First-principles data

[PBEsol] tetragonal LiSrAs (space group #129): electron effective mass m* = 0.18 m_0
[SOGGA] rhombohedral Pb2Hg2Zn3Te7 (space group #160): electron effective mass m* = 0.56 m_0
[MS0] rhombohedral ScGaO3 (space group #167): electron effective mass m* = 1.42 m_0
[r2SCAN] tetragonal InAl4As4Sb (space group #119): electron effective mass m* = 0.14 m_0
[optB88-vdW] triclinic As2TeSeCl2 (space group #2): electron effective mass m* = 0.52 m_0
[PBEsol] monoclinic La2H2Te2SeS (space group #6) (remark: doubtful): electron effective mass m* = 1.15 m_0
[HISS] monoclinic Sc2YGaN4 (space group #12): electron effective mass m* = 0.36 m_0
[r2SCAN] monoclinic Ba3Sr3S2Se4 (space group #5) (remark: doubtful): electron effective mass m* = 0.42 m_0
[HSE06] orthorhombic Na2SnGeTe4 (space group #42): electron effective mass m* = 0.26 m_0
[TASK] trigonal Al2WO6 (space group #162): electron effective mass m* = 2.09 m_0
[r2SCAN] rhombohedral KAg2YCl6 (space group #148): electron effective mass m* = 0.52 m_0
[r2SCAN] tetragonal Al4As2PSb (space group #82): electron effective mass m* = 0.29 m_0
[PBEsol] MgZn2O3 (space group P3m1): electron effective mass m* = 0.20 m_0
[r2SCAN] monoclinic SrLuAgSe3 (space group #12): electron effective mass m* = 0.40 m_0
[r2SCAN] rhombohedral Mg6HgS6Se (space group #160): electron effective mass m* = 0.29 m_0
[LDA] orthorhombic Mg2Zn3S2Te3 (space group #44): electron effective mass m* = 0.13 m_0
[HSE06] tetragonal Cu2MnI4 (space group #121): electron effective mass m* = 0.33 m_0
[PBEsol] rhombohedral AuRhS2 (space group #166): electron effective mass m* = 0.33 m_0
[r2SCAN+rVV10] cubic Ba2AlBiO6 (space group #225): electron effective mass m* = 0.14 m_0
[r2SCAN] trigonal SrAlGaGe2O8 (space group #143): electron effective mass m* = 0.43 m_0
[PBEsol] monoclinic Ba2Ca4Se5S (space group #5) (remark: doubtful): electron effective mass m* = 0.38 m_0
[PBEsol] trigonal LaYCu2O4 (space group #164), periodic 1/1 multilayer: electron effective mass m* = 0.82 m_0
[optB88-vdW] Rb3WO3F3 (space group R3): electron effective mass m* = 2.75 m_0
[SOGGA] Ga2Al4P3Sb3 (space group P-4m2): electron effective mass m* = 0.13 m_0